Computed values

β-Sn [I41/amd], -2.4% biaxial strain in the (001) plane by PBEsol → density of states within about 0.2 eV of the Fermi level 0.442 states/eV per atom, mean Fermi velocity 12.96 10⁵ m/s, Drude plasma energy (mean over directions) 9.081 eV, Drude plasma energy (in the basal plane) 9.357 eV, Drude plasma energy (along c) 8.502 eV, resistivity times mean free path, ρλ (mean over directions) 8.482 10⁻¹⁶ Ω m²
PtAl4 [#139] by WC → density of states within about 0.2 eV of the Fermi level 0.384 states/eV per atom
Co2HfSi2 [#139] by PBEsol → density of states within about 0.2 eV of the Fermi level 0.512 states/eV per atom, shear modulus (Hill average) 114.5 GPa, Young's modulus (Hill average) 290.1 GPa, elastic constant C11 327.3 GPa, elastic constant C12 141.4 GPa, elastic constant C13 142.3 GPa
InBP2 [#166] by PBEsol → density of states within about 0.2 eV of the Fermi level 0.359 states/eV per atom, mean Fermi velocity 9.599 10⁵ m/s, Drude plasma energy (mean over directions) 8.730 eV, Drude plasma energy (in the basal plane) 8.382 eV, Drude plasma energy (along c) 9.386 eV, resistivity times mean free path, ρλ (mean over directions) 7.492 10⁻¹⁶ Ω m²
NiCuAl [#156] by PBEsol → density of states within about 0.2 eV of the Fermi level 0.536 states/eV per atom, mean Fermi velocity 4.858 10⁵ m/s, shear modulus (Hill average) 59.08 GPa, Young's modulus (Hill average) 156.9 GPa, elastic constant C11 232.6 GPa, elastic constant C12 109.0 GPa
PbSe2 [P42/mnm] by PBEsol → density of states within about 0.2 eV of the Fermi level 0.693 states/eV per atom
CuAl [#156] by r²SCAN → density of states within about 0.2 eV of the Fermi level 0.270 states/eV per atom, mean Fermi velocity 8.115 10⁵ m/s, Drude plasma energy (mean over directions) 6.801 eV, Drude plasma energy (in the basal plane) 6.824 eV, Drude plasma energy (along c) 6.757 eV, resistivity times mean free path, ρλ (mean over directions) 10.82 10⁻¹⁶ Ω m²
L12 ScAl3 [Pm-3m] by LDA (VWN) → density of states within about 0.2 eV of the Fermi level 0.330 states/eV per atom, mean Fermi velocity 7.111 10⁵ m/s
ZrTaB2 [#123] by PW91 → density of states within about 0.2 eV of the Fermi level 0.326 states/eV per atom, mean Fermi velocity 7.538 10⁵ m/s
LuNiC2 [Amm2], on the lattice of LaNiC2 by r²SCAN → density of states within about 0.2 eV of the Fermi level 0.255 states/eV per atom, mean Fermi velocity 4.731 10⁵ m/s, Drude plasma energy (mean over directions) 3.473 eV, resistivity times mean free path, ρλ (mean over directions) 20.57 10⁻¹⁶ Ω m²
AgCuSn3 [#156] by PBE → density of states within about 0.2 eV of the Fermi level 0.402 states/eV per atom
TiTaAl2 [P4/mmm] by PBE → density of states within about 0.2 eV of the Fermi level 0.677 states/eV per atom
TaVN [#156], at the lattice parameters of TaVC by LDA → density of states within about 0.2 eV of the Fermi level 0.477 states/eV per atom, mean Fermi velocity 4.673 10⁵ m/s
L12 Pt3In [Pm-3m] by PBE → density of states within about 0.2 eV of the Fermi level 0.736 states/eV per atom, mean Fermi velocity 3.997 10⁵ m/s
AgAl3 [#221], at the lattice parameters of CuAl3 by LDA → density of states within about 0.2 eV of the Fermi level 0.333 states/eV per atom
fluorite-type AuGa2 by PBEsol → density of states within about 0.2 eV of the Fermi level 0.308 states/eV per atom, mean Fermi velocity 11.17 10⁵ m/s, shear modulus (Hill average) 18.73 GPa, Young's modulus (Hill average) 52.41 GPa, elastic constant C11 102.0 GPa, elastic constant C12 79.03 GPa
Nb2B [#164], at the lattice parameters of Nb2C by r²SCAN → density of states within about 0.2 eV of the Fermi level 0.577 states/eV per atom, mean Fermi velocity 4.390 10⁵ m/s, Drude plasma energy (mean over directions) 4.903 eV, Drude plasma energy (in the basal plane) 5.396 eV, Drude plasma energy (along c) 3.726 eV, resistivity times mean free path, ρλ (mean over directions) 9.868 10⁻¹⁶ Ω m²
tetragonal lanthanum dicarbide [#139], +2% biaxial strain parallel to (001), zero out-of-plane strain by PBEsol → density of states within about 0.2 eV of the Fermi level 0.347 states/eV per atom, mean Fermi velocity 7.172 10⁵ m/s, Drude plasma energy (mean over directions) 5.647 eV, Drude plasma energy (in the basal plane) 5.145 eV, Drude plasma energy (along c) 6.535 eV, resistivity times mean free path, ρλ (mean over directions) 12.42 10⁻¹⁶ Ω m²
Hf2CB [R-3m] by PBEsol → density of states within about 0.2 eV of the Fermi level 0.382 states/eV per atom, mean Fermi velocity 5.982 10⁵ m/s, Drude plasma energy (mean over directions) 5.662 eV, Drude plasma energy (in the basal plane) 6.197 eV, Drude plasma energy (along c) 4.403 eV, resistivity times mean free path, ρλ (mean over directions) 10.49 10⁻¹⁶ Ω m²
L12 TaIr3 [Pm-3m] by PBEsol → density of states within about 0.2 eV of the Fermi level 0.361 states/eV per atom, mean Fermi velocity 6.129 10⁵ m/s, shear modulus (Hill average) 227.9 GPa, Young's modulus (Hill average) 564.2 GPa, elastic constant C11 585.9 GPa, elastic constant C12 245.3 GPa
NbMo [#67] by PBEsol → density of states within about 0.2 eV of the Fermi level 0.638 states/eV per atom, mean Fermi velocity 6.544 10⁵ m/s, shear modulus (Hill average) 87.34 GPa, Young's modulus (Hill average) 232.2 GPa, Drude plasma energy (mean over directions) 7.608 eV, resistivity times mean free path, ρλ (mean over directions) 6.814 10⁻¹⁶ Ω m²
Ta3Sb [#223] by PBEsol → density of states within about 0.2 eV of the Fermi level 0.345 states/eV per atom, shear modulus (Hill average) 91.79 GPa, Young's modulus (Hill average) 239.4 GPa, elastic constant C11 384.4 GPa, elastic constant C12 113.5 GPa, elastic constant C44 70.41 GPa
TaNbSi2 [#225] by WC → density of states within about 0.2 eV of the Fermi level 0.758 states/eV per atom, mean Fermi velocity 4.842 10⁵ m/s
LiGa3 [#221] by PBEsol → density of states within about 0.2 eV of the Fermi level 0.337 states/eV per atom, mean Fermi velocity 12.66 10⁵ m/s, shear modulus (Hill average) 23.44 GPa, Young's modulus (Hill average) 61.50 GPa, elastic constant C11 95.07 GPa, elastic constant C12 34.10 GPa